Task: estimate the HSE06 result for the Ti<sub>Hf</sub>-Si<sub>Hf</sub> complex in ferroelectric orthorhombic hafnium oxide (most stable configuration of each charge state) (remark: the supercell may bias an open shell's anisotropy; not checked against measurements).
Answer: change in defect formation energy at -1.5% volumetric strain under hydrostatic deformation, charge state -1, Fermi level at the VBM -105 meV, change in defect formation energy at +1.5% volumetric strain under hydrostatic deformation, charge state -1, Fermi level at the VBM 83 meV, ΔE<sub>form</sub> (-2% biaxial strain, (001) plane, q = -1, E<sub>F</sub> at VBM) -183 meV, ΔE<sub>form</sub> (+2% biaxial strain, (001) plane, q = -1, E<sub>F</sub> at VBM) -113 meV, ΔE^f (q = -1, E<sub>F</sub> = E<sub>v</sub>, σ ∥ [100], ε = -1%) 58 meV and ΔE^f (q = -1, E<sub>F</sub> = E<sub>v</sub>, σ ∥ [100], ε = +1%) -84 meV

Q: What does HSE06 give for Fe on In's site in zinc-blende InP (F-43m) (in its lowest form at each charge) (remark: a doubtful electronic state)?
A: The change in defect formation energy at -1.5% volumetric strain under hydrostatic deformation, charge state -1, Fermi level at the VBM is -70 meV, the change in defect formation energy at +1.5% volumetric strain under hydrostatic deformation, charge state -1, Fermi level at the VBM is 65 meV, the ΔE<sub>form</sub> (-2% biaxial strain, (001) plane, q = -1, E<sub>F</sub> at VBM) is -185 meV, the ΔE<sub>form</sub> (+2% biaxial strain, (001) plane, q = -1, E<sub>F</sub> at VBM) is -60 meV, the ΔE^f (q = -1, E<sub>F</sub> = E<sub>v</sub>, σ ∥ [110], ε = -1%) is -71 meV and the ΔE^f (q = -1, E<sub>F</sub> = E<sub>v</sub>, σ ∥ [110], ε = +1%) is -14 meV.

Q: What does HSE06 give for Ca on Sn's site in rutile SnO2 (P42/mnm) (in its lowest form at each charge) (remark: the supercell may bias an open shell's anisotropy; not checked against measurements)?
A: The change in defect formation energy at -1.5% volumetric strain under hydrostatic deformation, charge state -1, Fermi level at the VBM is 244 meV, the change in defect formation energy at +1.5% volumetric strain under hydrostatic deformation, charge state -1, Fermi level at the VBM is -242 meV, the ΔE<sub>form</sub> (-2% biaxial strain, (001) plane, q = -1, E<sub>F</sub> at VBM) is 406 meV, the ΔE<sub>form</sub> (+2% biaxial strain, (001) plane, q = -1, E<sub>F</sub> at VBM) is -375 meV, the ΔE^f (q = -1, E<sub>F</sub> = E<sub>v</sub>, σ ∥ [100], ε = -1%) is 40 meV and the ΔE^f (q = -1, E<sub>F</sub> = E<sub>v</sub>, σ ∥ [100], ε = +1%) is -41 meV.

Task: estimate the HSE06 result for the Mn<sub>Ga</sub>-B<sub>Ga</sub> complex in gallium nitride (GaN) (most stable configuration of each charge state) (remark: not checked against measurements).
Answer: change in defect formation energy at -1.5% volumetric strain under hydrostatic deformation, charge state -1, Fermi level at the VBM -176 meV, change in defect formation energy at +1.5% volumetric strain under hydrostatic deformation, charge state -1, Fermi level at the VBM 165 meV, ΔE<sub>form</sub> (-2% biaxial strain, (001) plane, q = -1, E<sub>F</sub> at VBM) -428 meV, ΔE<sub>form</sub> (+2% biaxial strain, (001) plane, q = -1, E<sub>F</sub> at VBM) 204 meV, formation energy at -1% strain under [100] uniaxial stress relative to the unstrained crystal, charge state -1, energetically most favourable orientation, Fermi level at the valence band maximum -119 meV and formation energy at +1% strain under [100] uniaxial stress relative to the unstrained crystal, charge state -1, energetically most favourable orientation, Fermi level at the valence band maximum 5 meV